Calculated properties

PbZrₓSn₁₋ₓO₃ (x = 0.75)/PbHfO₃ heterostructure on LaScO₃(001) by a dielectric-dependent hybrid+SOC (remark: this method failed a lab check: barrier for electrons) => conduction-band offset (second layer minus the first layer) 0.091 eV
P63/mmc CuScO2(10-10) on P-3m1 HfS2(0001) by r2SCAN+rVV10 with HSE06 band edges => valence-band offset (film minus the substrate) 0.60 eV, conduction-band offset (film minus the substrate) 2.40 eV